- PdSi₄P₄ (P1): DFT (r2SCAN) shear modulus 59.4 GPa, Young's modulus 148 GPa, Poisson ratio 0.24, density 3.51 g/cm³, hydrostatic bulk modulus 95.1 GPa, universal anisotropy index 0.61
- BaAlGe3 (Fmm2): DFT (r2SCAN) wavelength (dip in reflectance) 690 nm, reflectance (dip in reflectance) 51 %
- In₃Pt₂TiSc₂ (Amm2): DFT (r2SCAN) states at the Fermi level per eV per atom of its element (Sc 3d) 0.49, states at the Fermi level per eV per atom of its element (Ti 3d) 0.97, states at the Fermi level per eV per atom of its element (Pt 5d) 0.15, states at the Fermi level per eV per atom of its element (In 5s) 0.026, states at the Fermi level per eV per atom of its element (In 5p) 0.24
- Ir₄TaCe₂Si₃ (P4̄m2): DFT (r2SCAN) electrons per atom (filled shells, Ir 5d) 8.0, band centre from the Fermi level (filled shells, Ir 5d) -3.51 eV, electrons per atom (filled shells, Si 3p) 2.8, band centre from the Fermi level (filled shells, Si 3p) -4.02 eV